Calculated properties

Q: What does r2SCAN+rVV10 give for the (013) surface of ZnIn3AsTe4 (P1) (ending in Te over ZnIn2AsTe, from the bulk band edges)?
A: The electron affinity is 4.30 eV.

Task: estimate the HSE06 result for a (331)-oriented surface of half-Heusler HfIrSb (top layer Hf, then Ir, from the bulk band edges).
Answer: ionization energy 3.89 eV